DFT results

Within PBEsol, Hf4Fe3Co (Pmmm) is found to have a V/N of 15 Å³/atom.
Within HSE06, lead molybdenum oxide (Pb3MoO6) (C2/m) is found to have a mass per unit volume of 8.692 g/cm³, a ⟨dNN⟩ of 2.067 Å, a length of lattice vector a of 9.932 Å, a b-axis lattice constant of 5.779 Å, a unit-cell parameter c of 6.374 Å and a lattice parameter β (conventional cell) of 121.8 °.
TaW3SSe7 (P3m1) was studied in LDA, where its DOS within ~0.4 eV of EF equals 0.214 states/eV per atom.
Al2TiO5 (Pnnm) (on the lattice of Al2SiO5) was studied in DD-PBE0, where its theoretical band-gap energy equals 6.9 eV.
Na2CO3 (P63/mmc) (-1% biaxial strain in the (0001) plane) was studied in evGW@r2SCAN, where its theoretical band-gap energy equals 7.2 eV.
BaSrMnZn2As2O2 (I4mm) (-0.5% equibiaxial strain in (001)) was studied in r²SCAN, where its net magnetization equals 0.5 μB/atom.
the Cd-Ru-Ga compound CdRuGa (Cmcm) was studied in PET-OMat-S (machine-learned potential), where its V/N equals 18 Å³/atom.
Within r²SCAN, strontium nickel oxide (Sr2NiO4) (I4/mmm) (ferromagnetic (001) planes stacked antiferromagnetically) is found to have a DOS within ~0.4 eV of EF of 0.846 states/eV per atom and a largest local magnetic moment (spin contribution) of 0.427 μ_B.
the Cu-Ag compound CuAg (P21/m) was studied in HISS, where its theoretical band-gap energy equals 0.0 eV.
Within PET-OMat-S (machine-learned potential), gold boride (Au3B2) (Imma) is found to have a formation energy from the elements of 0.6 eV per atom.
Within GLLB-SC, post-perovskite Al2O3 (at 1.5 GPa) is found to have a hole effective mass (harmonic mean over directions) of 1.094 m0.
Within MS-PBEl, the Pr-Pt-Pd-In compound PrPtPdIn (P63mc) is found to have a net magnetization of 0.6 μB/atom.
Within r2SCAN+SOC, Au5Ga3 (P4/mmm) (remark: doubtful: it includes the strain energy of another functional's geometry) is found to have a formation energy from the elements of -0.1 eV per atom.
MnF3 (Pm-3m) (spins alternating (110) planes) was studied in PBEsol, where its DOS within ~0.4 eV of EF equals 0.365 states/eV per atom, its largest local magnetic moment (spin contribution) equals 3.487 μ_B and its energy difference ΔE with respect to the ferromagnetically initialised state equals 220.4 meV per Mn atom. Measurements on MnF3 (monoclinic, C2/c) find an ordered moment of 4 μB (for Mn, 4.2 K).
the La-Ir compound La2Ir (R-3m) was studied in vdW-DF-C09, where its DOS within ~0.2 eV of EF equals 1.006 states/eV per atom and its avg. Fermi velocity vF equals 4.048 10⁵ m/s.
Ag2TeCl6 (R-3) (+0.5% equibiaxial strain in (11-20)) was studied in r2SCAN+D3(BJ), where its unit-cell parameter c equals 17.13 Å, its mass per unit volume equals 4.088 g/cm³, its ⟨dNN⟩ equals 2.580 Å, its shortest Cl–neighbor distance in the first coordination shell equals 2.560 Å, its largest Cl–ligand distance in the first coordination shell equals 2.922 Å and its εzz (z normal to the (11-20) plane) equals -0.398 %.
potassium beryllium arsenide (KBe4As3) (P4/mmm) was studied in BEEF-vdW, where its formation energy from the elements equals -0.2 eV per atom.
Within HSE06, TiMoTaO6 (P-31c) (+1.5% uniaxial strain along [11-20]) is found to have a largest local magnetic moment (spin contribution) of 2.512 μ_B.
Within r²SCAN, the Mo-Co-Ir compound Mo4Co3Ir (Pmm2) (at 6 GPa) is found to have a length of lattice vector a of 4.273 Å, a b-axis lattice constant of 5.277 Å, a unit-cell parameter c of 4.623 Å, a mass per unit volume of 11.99 g/cm³, a ⟨dNN⟩ of 2.591 Å and a shortest Mo–neighbor distance in the first coordination shell of 2.573 Å.
Within optPBE-vdW, palladium boride (Pd2B) (Pnnm) (at 4 GPa) is found to have a DOS within ~0.2 eV of EF of 0.280 states/eV per atom.
calcium yttrium titanium oxide (Ca2Y3TiO8) (Cm) (keeping the Ca2Y3LuO8 lattice) was studied in PBEsol+DMFT, where its largest screened d-shell local moment in the paramagnetic phase equals 0.896 μ_B and its largest equal-time local magnetic moment of any d shell equals 1.332 μ_B.
the Be-Hf compound Be2Hf (P6/mmm) was studied in PBEsol, where its DOS within ~0.2 eV of EF equals 0.544 states/eV per atom and its avg. Fermi velocity vF equals 4.857 10⁵ m/s.
Pb2SnS2Te (P-3m1) was studied in r²SCAN, where its theoretical minimum vertical band gap equals 0.437 eV.
Within LDA, zirconium iridium silicide (ZrIr2Si3) (I4/mmm) (remark: doubtful: it includes the strain energy of another functional's geometry) is found to have a formation energy from the elements of -0.8 eV per atom.
the Ca-Pt-Pd compound CaPtPd2 (P4/mmm) was studied in r²SCAN, where its DOS within ~0.2 eV of EF equals 0.767 states/eV per atom, its avg. Fermi velocity vF equals 3.645 10⁵ m/s, its polycrystalline shear modulus in the Voigt-Reuss-Hill approximation equals 46.12 GPa, its Young's modulus E in the Hill approximation equals 123.4 GPa, its elastic constant C11 equals 167.8 GPa and its elastic constant C12 equals 104.4 GPa.
lanthanum iron nitride (La3Fe2N6) (I4/mmm) was studied in SOGGA, where its DOS within ~0.4 eV of EF equals 0.515 states/eV per atom, its spin polarization P close to the Fermi level equals -29.08 % and its largest local magnetic moment (spin contribution) equals 1.935 μ_B.
Sn2SeTe (Cm) was studied in rev-vdW-DF2, where its V/N equals 30 Å³/atom.
Within PBEsol, the Nb-Ru-Al compound Nb3Ru4Al (R-3m) (remark: without LO-TO splitting) is found to have a top zone-centre optical mode of 316 cm⁻¹.
Within LDA, MoSn2S4Se2 (C2/m) is found to have a DOS within ~0.2 eV of EF of 0.584 states/eV per atom.
WTa2S2Se4 (P3m1) was studied in rev-vdW-DF2, where its formation energy from the elements equals -0.8 eV per atom.
Within PET-OMat-S (machine-learned potential), the Hf-Mn-Co-Pt compound HfMnCoPt (Pmmm) is found to have a polycrystalline shear modulus in the Voigt-Reuss-Hill approximation of 67.23 GPa, a Young's modulus E in the Hill approximation of 176.6 GPa, a VRH Poisson's ratio of 0.313, a polycrystalline longitudinal elastic wave velocity vl of 4.269 km s⁻¹, a transverse acoustic velocity vT in polycrystalline form of 2.227 km s⁻¹ and a θD from elastic constants of 301.3 K.
Lu4CTe3 (Cmmm) was studied in r²SCAN, where its V/N equals 25 Å³/atom.